At the r2SCAN meta-GGA level, InP (F-43m) (in biaxial tension in (110), equal strains in the plane, free along its normal) shows a length of the most stretched In–P bond at 0% biaxial strain of 2.558 Å, a length of the most stretched In–P bond at 0.8% biaxial strain of 2.571 Å, a length of the most stretched In–P bond at 2% biaxial strain of 2.592 Å, a length of the most stretched In–P bond at 4% biaxial strain of 2.630 Å, a length of the most stretched In–P bond at 6% biaxial strain of 2.674 Å and a length of the most stretched In–P bond at 8% biaxial strain of 2.721 Å.